First-principles data

Ge₃PtTe₄Y₈ [No. 166], neutral Te vacancy (site 2 of 2), 32-atom cell; optB88-vdW; DOS near E_F (about ±0.4 eV): 0.518 states/eV per atom
niobium(IV) selenide [No. 194], N incorporated on the Se sublattice (site 1 of 2), 12.5% N; HSE06+D3(BJ); DOS near E_F (about ±0.4 eV): 0.400 states/eV per atom
Sn4Si4C3Ge5 [P1], Sb substituting for Si (site 1 of 4), 1 in 8; DFT (PBEsol) (remark: doubtful: it relaxed to a cell whose proportions differ from the given one's by over 8%); DOS near E_F (about ±0.4 eV): 0.123 states/eV per atom
CoNi₄PdPt₂Si₄ [No. 107]; vdW-DF2; DOS near E_F (about ±0.4 eV): 0.486 states/eV per atom; ΔE_mix vs. P4mm PtPdNi₂Si₂ and P4mm PtCoNi₂Si₂: -0.266 meV atom⁻¹
Ag₅AuIn₂ [No. 55], neutral In vacancy, 32-atom cell; DFT-LDA; DOS near E_F (about ±0.4 eV): 0.291 states/eV per atom
Au₂MoNi [No. 99], neutral Ni antisite on the Au site (next to 8 Au and 4 Ni), 32-atom cell; DFT (PBEsol); DOS near E_F (about ±0.4 eV): 0.740 states/eV per atom
Al₃AuLa₃Si₂ [No. 157], neutral Al vacancy, 27-atom cell; DFT (PBEsol); DOS near E_F (about ±0.4 eV): 0.474 states/eV per atom
ZrTiMnRu [F-43m]; WC; DOS near E_F (about ±0.4 eV): 0.810 states/eV per atom; electron spin polarization in an energy window around E_F: -18.19 %; maximum local spin moment: 0.358 μ_B; magneto-crystalline anisotropy energy per atom (positive values indicate an easy axis): 0.000 meV atom⁻¹; magneto-crystalline anisotropy energy (MAE) per volume (positive values favour an easy axis): 0.000 MJ/m³; atomic orbital magnetic moment (most magnetic element): 0.013 μ_B
GeNi₃ [No. 194], neutral Ni antisite on the Ge site, 24-atom cell; HSEsol; DOS near E_F (about ±0.4 eV): 0.367 states/eV per atom; electron spin polarization in an energy window around E_F: -25.90 %; maximum local spin moment: 1.130 μ_B
TiAl3-type InPd₃, Ag incorporated on the In sublattice, 1 in 8; MGGAC; DOS near E_F (about ±0.4 eV): 0.564 states/eV per atom
zirconium tritelluride [No. 11]; MGGAC; DOS near E_F (about ±0.4 eV): 0.223 states/eV per atom
Mo₂TaW₅ [No. 139], neutral Ta vacancy, 32-atom cell; HSE06 hybrid DFT; DOS near E_F (about ±0.4 eV): 0.412 states/eV per atom
BaPd5Au7 [C2], neutral Au vacancy (next to 8 Au, 1 Ba and 5 Pd), 26-atom cell; DFT (PBEsol); DOS near E_F (about ±0.4 eV): 0.525 states/eV per atom
TbAl2 [Fd-3m]; HSE06 hybrid DFT (remark: doubtful: the run may have ended in a false, metastable or unconverged electronic or spin state); DOS near E_F (about ±0.4 eV): 1.199 states/eV per atom; electron spin polarization in an energy window around E_F: -75.59 %; maximum local spin moment: 6.690 μ_B
La2Cu3ZnAl4 [P-4m2], neutral La vacancy, 30-atom cell; HSE06 hybrid DFT; DOS near E_F (about ±0.4 eV): 0.426 states/eV per atom
CoNb₃ [No. 223]; r2SCAN meta-GGA; DOS near E_F (about ±0.4 eV): 0.934 states/eV per atom
SrRh2As2 [I4/mmm]; HSE06 hybrid DFT; DOS near E_F (about ±0.4 eV): 0.412 states/eV per atom
Ag₃PtTa [No. 8]; r2SCAN meta-GGA; DOS near E_F (about ±0.4 eV): 0.384 states/eV per atom; isotropic shear modulus μ (Hill approximation): 55.12 GPa; aggregate Young's modulus Y (VRH): 147.7 GPa; ν (Hill average): 0.340; speed of sound (longitudinal, polycrystalline): 4.046 km/s; speed of sound (shear waves, polycrystal): 1.992 km/s
B₂CoIrSc [No. 119], neutral Ir antisite on the Co site, 25-atom cell; r2SCAN meta-GGA; DOS near E_F (about ±0.4 eV): 0.437 states/eV per atom
Al₆BaPt [No. 123]; M06-SX; DOS near E_F (about ±0.4 eV): 0.226 states/eV per atom
Zr4C3O [Cmmm], neutral H interstitial, 32-atom cell; HISS; DOS near E_F (about ±0.4 eV): 0.188 states/eV per atom
Sc5SbBi4 [Immm], neutral Cu interstitial, 30-atom cell; HSE06 hybrid DFT; DOS near E_F (about ±0.4 eV): 0.166 states/eV per atom
L12-ordered Au₃Cu, W incorporated on the Au sublattice, 1 in 24; WC; DOS near E_F (about ±0.4 eV): 0.406 states/eV per atom
HfInZr₆ [No. 123]; r²SCAN+SOC; DOS near E_F (about ±0.4 eV): 1.137 states/eV per atom